Simulation summary

clean monoclinic HfO$_2$(001) surface, F atom (bonded to Mo; F-Mo 1.84 Å) of intact adsorbed MoF6, adsorbate coverage of 0.95 per nm² by HSE06 ΔSCF on r²SCAN+rVV10 geometries (remark: its lab check passed, but had no case like this; the surface is metastable, as it has a lower form; partly dissociated, with a bond stretched by over 18%; at best metastable, as a reacted form is lower; a bond of the surface opens; less sure, as electrons probably drifted into a level that the hole pulls down) → E$_B$(F 1s) (adsorbate-free surface E$_{vac}$ = 0, calibrated to one experimental line) 690.69 eV
bare hexagonal La2O3(0001), F atom (in C4F3; bonded to C; F-C 1.33 Å) of reacted hexafluorobutadiene (split into 3 × F (on La) and C4F3 (on La and O)), coverage 0.83 per nm² by HSE06 ΔSCF on r²SCAN+rVV10 geometries (remark: its lab check passed, but had no case like this; other products may be lower; a little less sure, as it converged slowly) → E$_B$(F 1s) (adsorbate-free surface E$_{vac}$ = 0, calibrated to one experimental line) 692.82 eV
bare TiN (100) substrate, F atom (bonded to C, and to Ti of the surface) of intact adsorbed CH3F, adsorbate coverage of 0.86 per nm² by r²SCAN ΔSCF on r²SCAN+rVV10 geometries (remark: its lab check passed, but had no case like this) → F 1s binding energy (referenced to the Fermi level, calibrated to one measured line) 688.06 eV
bare AlN (10$\bar{1}$0) substrate, F atom (bonded to C; F-C 1.36 Å; one of 3 alike) of intact adsorbed hexafluorobutadiene, adsorbate coverage of 1.08 per nm² by r²SCAN ΔSCF on r²SCAN+rVV10 geometries (remark: its lab check passed, but had no case like this; at best metastable, as a reacted form is lower) → E$_B$(F 1s) (adsorbate-free surface E$_{vac}$ = 0, calibrated to one experimental line) 691.58 eV
clean α-Al$_2$O$_3$(0001), F atom (bonded to Ti) of intact adsorbed TiF4, adsorbate coverage of 0.73 per nm² by r²SCAN ΔSCF on r²SCAN+rVV10 geometries (remark: its lab check passed, but had no case like this; partly dissociated, with a bond stretched by over 18%; less sure, as electrons probably drifted into a level that the hole pulls down) → E$_B$(F 1s) (adsorbate-free surface E$_{vac}$ = 0, calibrated to one experimental line) 689.48 eV
SiO$_2$/4H-SiC (polar faces), added F atom (bonded to 1 Si at 1.75 Å; 0.6 Å into the amorphous SiO2 from the interface at the Si face (0001) of 4H-SiC) at an O vacancy with added F (charge -1; 0.8 Å into the amorphous SiO2 from the interface at the Si face (0001) of 4H-SiC) in a stack by r²SCAN ΔSCF on HSE06 geometries (remark: atoms' shifts narrowly missed their lab check; one small model of the interface; the passivant doesn't stay bonded at the defect) → F 1s core-electron binding energy (CEBE) from the 4H-SiC VBM, with one-line calibration to experiment 682.82 eV
surface-fluorinated bixbyite Y$_2$O$_3$(111) (3.1 F_br/nm²), surface F atom (bonded to 3 Y; 0.3 Å above the adsorbate-free surface's top heavy atom) beside reacted SiMe3Cl (split into C3H9Si (on O) and Cl (on Y)), adsorbate coverage of 0.52 per nm² by PBEsol ΔSCF on r²SCAN+rVV10 geometries (remark: its lab check passed, but had no case like this; other products may be lower) → E$_B$(F 1s) (adsorbate-free surface E$_{vac}$ = 0, calibrated to one experimental line) 688.37 eV
HfO$_2$/Ge(001) stack, added F atom (bonded to 1 Ge at 1.82 Å and 1 Hf at 2.43 Å with an angle of 156°; 0.7 Å into the amorphous HfO2 from the interface) at a Ge dangling bond (backed by three Ge) with added F (charge 0; at the interface) in a stack by HSE06 ΔSCF (remark: atoms' shifts narrowly missed their lab check; one small model of the interface) → F 1s BE (vs. Ge VBM, calibrated to one measured peak) 684.68 eV
(100)-oriented Si$_{0.5}$Ge$_{0.5}$ with a bare surface (tilted dimers, p(2×2) superstructure), F atom (bonded to Si of the surface; one of 2 alike) of reacted SF6 (split into F3S (on Ge), F (on Ge) and 2 × F (on Si)), adsorbate coverage of 0.82 per nm² by PBEsol ΔSCF on r²SCAN+rVV10 geometries (remark: its lab check passed, but had no case like this; one random arrangement of the alloy; other products may be lower) → E$_B$(F 1s) (adsorbate-free surface E$_{vac}$ = 0, calibrated to one experimental line) 690.23 eV
amorphous SiO2 on monolayer MoS2, added F atom (bonded to 3 Mo at 2.20 Å; 1.9 Å into the monolayer MoS2 from the interface) at an S vacancy with added 2 F (charge 0; 0.8 Å into the monolayer MoS2 from the interface) in a stack by HSE06 ΔSCF on HSE06+D3(BJ) geometries (remark: atoms' shifts narrowly missed their lab check; one small model of the interface) → F 1s BE with respect to the VBM of monolayer MoS$_2$ (calibrated to one measured peak) 684.55 eV
unfunctionalized (10$\bar{1}$0) face of ZnO in the wurtzite structure, F atom (bonded to 3 Zn of the surface) of reacted MoF6 (split into F5MoO (with O from the slab, on Zn) and F (on Zn)), adsorbate coverage of 0.75 per nm² by PBEsol ΔSCF on r²SCAN+rVV10 geometries (remark: its lab check passed, but had no case like this; other products may be lower) → E$_B$(F 1s) (adsorbate-free surface E$_{vac}$ = 0, calibrated to one experimental line) 690.23 eV
hydroxyl-covered anatase TiO$_2$(001) with a terminal OH density of 4.7 × 10¹⁴ cm⁻², F atom (bonded to Xe, and to Ti of the surface) of intact adsorbed XeF2, adsorbate coverage of 0.78 per nm² by PBEsol ΔSCF on r²SCAN+rVV10 geometries (remark: its lab check passed, but had no case like this; the real surface's full reconstruction is left out; at best metastable, as a reacted form is lower; less sure, as electrons probably drifted into a level that the hole pulls down) → E$_B$(F 1s) (adsorbate-free surface E$_{vac}$ = 0, calibrated to one experimental line) 690.64 eV